r²SCAN+rVV10 run on (0001)-oriented α-Al2O3 with its surface hydroxylated to 15.3 bridging OH per nm², Si atom (in C2H7NSi; bonded to H and N, and to 2 O of the surface) of the adsorbed product of the step O-H* + O-SiH(NMe2)2* → (O)2SiH(NMe2)* + HNMe2 (earlier: SiH(NMe2)3 binds at O-H and loses NMe2 as HNMe2), areal coverage of 0.73 per square nanometer (remark: the product may have lower forms) finished: bond distance R(Si–H) = 1.49 angstrom, bond distance R(Si–N) = 1.79 angstrom, shortest Si–O bond length to the surface = 1.63 angstrom, d_max(Si–O_surf) = 1.64 angstrom, height h above the top non-H atom of the adsorbate-free slab = 0.9 angstrom
r²SCAN+rVV10 run on bare (0001)-oriented β-Si3N4 surface, Si atom (in C6H18N3Si; bonded to H and 3 N, and to N of the surface) of reacted SiH(NMe2)3 (split into C6H18N3Si (on N and Si) and H (on N)), areal coverage of 0.67 per square nanometer (remark: the surface is metastable, as it has a lower form; other products may be lower) finished: bond distance R(Si–H) = 1.47 angstrom, minimum Si–N bond length = 1.76 angstrom, longest Si–N bond length = 2.09 angstrom, adsorbate–surface Si–N bond length = 1.82 angstrom, height h above the top non-H atom of the adsorbate-free slab = 1.4 angstrom
r²SCAN+rVV10 run on TiN(111), with a full layer of NH in the places of the next N, Si atom (in ClH2Si; bonded to 2 H and Cl, and to N of the surface) of the adsorbed product of the step N-H* + SiH2Cl2 → N-SiH2Cl* + HCl, coverage 1.08 per nm² (remark: an idealized termination; the product may have lower forms) finished: bond distance R(Si–H) = 1.49 angstrom, bond distance R(Si–Cl) = 2.11 angstrom, adsorbate–surface Si–N bond length = 1.68 angstrom, height h above the top non-H atom of the adsorbate-free slab = 1.7 angstrom
r²SCAN+rVV10 run on Si0.5Ge0.5(100)-2×1 with 1 ML of H (one on every dimer atom), surface Si atom (bonded to H, Si and Ge, and to Cl of the adsorbate; 0.1 Å below the adsorbate-free surface's top heavy atom) beside reacted GaCl3 (inserted into a surface Ge-Si bond), areal coverage of 0.82 per square nanometer (remark: one random arrangement of the alloy; other products may be lower) finished: bond distance R(Si–H) = 1.49 angstrom, Si-Si bond distance = 2.35 angstrom, bond distance R(Si–Ge) = 2.39 angstrom, length of the Si-Cl bond to the adsorbed species = 2.13 angstrom
r²SCAN+rVV10 run on La2O3(0001) (hexagonal, hydroxylated, 10.0 OH/nm²), Si atom (in SiH2; bonded to 2 H, and to 2 O of the surface) of reacted SiH2Cl2 (split into SiH2 (on O) and 2 × Cl (on La)), areal coverage of 0.83 per square nanometer (remark: one of several forms of this termination; the surface is metastable, as it has a lower form; other products may be lower) finished: bond distance R(Si–H) = 1.48 angstrom, adsorbate–surface Si–O bond length = 1.66 angstrom, height h above the top non-H atom of the adsorbate-free slab = 1.3 angstrom
r²SCAN+rVV10 run on Si(100)-(2×1) with one OH and one H coadsorbed on each dimer in a non-alternating arrangement along the row, surface Si atom (bonded to H and 2 Si, and to C of the adsorbate; 1.4 Å below the adsorbate-free surface's top heavy atom) beside reacted COS (inserted into a surface Si-Si bond), areal coverage of 0.85 per square nanometer (remark: the surface is metastable, as it has a lower form; other products may be lower) finished: bond distance R(Si–H) = 1.49 angstrom, shortest Si–Si bond length = 2.36 angstrom, length of the longest silicon–silicon bond = 2.37 angstrom, length of the Si-C bond to the adsorbed species = 1.90 angstrom
r²SCAN+rVV10 run on clean Ir(111) surface, Si atom (bonded to 2 H and 2 N) of intact adsorbed SiH2(NEt2)2, areal coverage of 0.63 per square nanometer (remark: at best metastable, as a reacted form is lower) finished: bond distance R(Si–H) = 1.48 angstrom, minimum Si–N bond length = 1.73 angstrom, longest Si–N bond length = 1.75 angstrom, height h above the top non-H atom of the adsorbate-free slab = 4.5 angstrom